Simulation summary

Within hybrid DFT (HSE06), PtNi3Se6 [R3, No. 146] is found to have a mean atomic volume of 17.9 Å3/atom. Within DFT-PBEsol, Ca3SeC3 [Cmmm, No. 65] is found to have a bulk modulus B0 of 59 GPa. Cs3KH4S4 [R3m, No. 160] was studied in DFT (r2SCAN), where its density ρ equals 2.668 g cm⁻³, its mean nearest-neighbour distance equals 1.947 angstrom, its a equals 10.85 angstrom, its c equals 10.45 angstrom, its mean bond length at the K site for 3-fold coordination equals 3.166 angstrom and its mean bond length at the Cs site for 3-fold coordination equals 3.147 angstrom. wurtzite beryllium monoxide (+2.25% [1-100]/[11-20] shear strain) was studied in r2SCAN+D3(BJ)-ATM, where its lowest ω_opt(Γ) (< 0 if imaginary) equals 337.3 cm⁻¹, its mean high-frequency relative permittivity equals 2.947 and its directionally averaged long-wavelength refractive index equals 1.717. In experiments on unstrained BeO (hexagonal, P63mc), the refractive index is 1.72 (at 589 nm). In experiments on unstrained BeO (wurtzite, P63mc), the electronic permittivity is 3. Within DFT (r2SCAN), La3Tl2Ga [P-3m1, No. 164] is found to have a mean atomic volume of 30.0 Å3/atom. Within MACE-MPA-0 (machine-learned potential), TaV2N3 [P63mc, No. 186] (remark: doubtful: it relaxed to a cell whose proportions differ from the given one's by over 8%; without LO-TO splitting) is found to have a top zone-centre optical mode of 465 cm⁻¹. NbMoSi4 [C2/m, No. 12] (at p = 1.5 GPa) was studied in SevenNet-l3i5 (machine-learned potential), where its mean atomic volume equals 14.1 Å3/atom. Ba3GeS3O2 [Cmm2, No. 35] was studied in DFT-PBEsol, where its formation enthalpy equals -1.95 eV per atom. B2 iron monosilicide (at p = 6 GPa) was studied in HSE03 (remark: doubtful: the average over energy may be far from the value at the Fermi level itself, and can even change the other way), where its DOS within ~0.2 eV of EF equals 0.077 states/eV per atom. GaGe2Sb [I-42d, No. 122] (at p = 4.5 GPa) was studied in DFT (r2SCAN), where its volume change equals -6.462 %. Rb2AsCl5 [I4mm, No. 107] was studied in hybrid DFT (HSE06), where its calculated energy band gap equals 4.15 eV. BaSiP2O8 [C2/m] (-2% uniaxial strain along [010]) was studied in AK13, where its mean high-frequency relative permittivity equals 2.603 and its directionally averaged long-wavelength refractive index equals 1.613. Within MACE-MPA-0 (machine-learned potential), VNbC2 [P-6m2, No. 187] (cell parameters taken from TaNbC2) (remark: without LO-TO splitting) is found to have a top zone-centre optical mode of 528 cm⁻¹. Within DFT (r2SCAN), L12 zirconium trialuminide (at p = 6 GPa) is found to have a DOS within ~0.2 eV of EF of 0.415 states/eV per atom and a mean magnitude of the group velocity on the Fermi surface of 7.656 10⁵ m/s. Sr5CaAg4Zn2 [C2/m, No. 12] (at p = 8 GPa) was studied in DFT (r2SCAN), where its first-shell Zn bond distance (max.) equals 3.158 angstrom and its volume change equals -16.13 %. Mg2Al [P63/mmc, No. 194] was studied in DFT (LDA), where its mean atomic volume equals 20.0 Å3/atom. BiIn2SbTe6 [Pm] (-3% biaxial strain in the (001) plane) was studied in rVV10 (remark: without LO-TO splitting), where its top zone-centre optical mode equals 152 cm⁻¹. Within DFT (r2SCAN), rhombohedral barium metatitanate (ε_[11-20] = +0.75%, uniaxial) is found to have a static εr of 44.9. When unstrained BaTiO3 (trigonal, R3m) is measured, the static permittivity is 500 (173 to 203 K, approximate, below 1e8 Hz). Within hybrid DFT (HSE06), MgLaPt2P2 [P-3m1, No. 164] is found to have a lowest ω_opt(Γ) (< 0 if imaginary) of 56.55 cm⁻¹. Within DFT-PBEsol, Ca2Zn3Se4Te [Imm2, No. 44] (remark: doubtful) is found to have a mean high-frequency relative permittivity of 6.217 and a directionally averaged long-wavelength refractive index of 2.493. Within DFT-PBEsol, NbPt2 [I4/mmm, No. 139] is found to have a formation enthalpy of -0.69 eV per atom. HgMg3Se4 [Amm2] was studied in r2SCAN+SOC, where its calculated energy band gap equals 1.41 eV. wurtzite BeTe [P63mc] (+1.5% biaxial strain in the (11-20) plane, other dimensions held) was studied in DFT-PBEsol, where its ΔE vs. the undeformed cell equals 4.083 meV atom⁻¹ and its mean biaxial stress (tension positive) equals 2.152 GPa. Pb2CGe [R3m, No. 160] was studied in hybrid DFT (HSE06), where its mean atomic volume equals 24.7 Å3/atom.